Computed values

Task: estimate the r2SCAN+rVV10 result for anatase TiO2 with 1 Er for Ti and 1 F for O in 8 formula units (lowest arrangement found, stress-free, space group Cmm2, the ideal anatase cell's axes a ≤ b) (remark: not checked against measurements).
Answer: unit cell parameter a 3.777 Å, unit-cell dimension b 3.824 Å, c 9.966 Å and V/Z 35.98 Å³